crystal, symmetry, system, theory, remark, result
C, Fd-3m, "S on C's site next to interstitial H, net spin 1 μB at charge 0 and 0 μB at charge -1", HISS, such values missed their lab check, "Franck–Condon shift d_FC in charge state 0, from the geometry of charge state -1 0.38 eV; Huang–Rhys factor S for relaxation in charge state 0 from the geometry of charge state -1 5.5; effective phonon frequency ħΩ for charge state 0 in the 0/-1 configuration coordinate diagram 69 meV; Franck–Condon shift d_FC in charge state -1, from the geometry of charge state 0 0.29 eV; Huang–Rhys factor S for relaxation in charge state -1 from the geometry of charge state 0 4.5; effective phonon frequency ħΩ for charge state -1 in the 0/-1 configuration coordinate diagram 64 meV"
reaction Ru(acac)2(CO)2* → Ru(acac)2(CO)* + CO* on Ru(0001) precovered with 12.6 Si per nm², -, "1.59 nm² cell, acac: acetylacetonate", harmonic transition-state theory on rev-vdW-DF2, "this method missed its lab check on clean surfaces' barriers; the layer has a lower arrangement that the search missed; the search may have missed a lower arrangement of the layer; DFT didn't follow the whole path; may be too fast, as any rise to the separated fragments isn't counted", log10 of the reactive uptake coefficient per gas-surface collision at T = 300 °C -7.0
Mo(C6H6)(ads) + O(ads) → Mo(ads) + cyclo[CH(O)CHCHCHCHCH](ads) on Mo(110), -, -, harmonic transition-state theory on rev-vdW-DF2, "this method missed its lab check on barriers; an adsorbate's ring lies on the surface, and has nearly left its metal; only an estimate, as no saddle converged", log10 of the forward reaction rate per site in s⁻¹ at unit coverages and 200 °C -8.4; log10 of the forward reaction rate per site in s⁻¹ at unit coverages and 300 °C -4.7; log10 of the forward reaction rate per site in s⁻¹ at unit coverages and 400 °C -2.1
ordered Hf0.5Zr0.5O2, Pc, "W atom occupying a Hf lattice site neighboring an Al atom occupying a Hf lattice site, polar orthorhombic phase, Hf and Zr in alternate (001) planes, charge 0, spin 1/2, about C1 symmetry, nucleus: Zr with 7 O at 2.06 to 2.27 Å, 3.39 Å from the atom with the most spin", r²SCAN on HSE06 geometries, hardly checked against measurements for such a metal; the isotropic part is numerically unsure by about 3 MHz; the isotropic part lacks core polarization; in a test radical the isotropic part was over 25% off the all-electron value, ⁹¹Zr Fermi contact term A_iso -6.92 MHz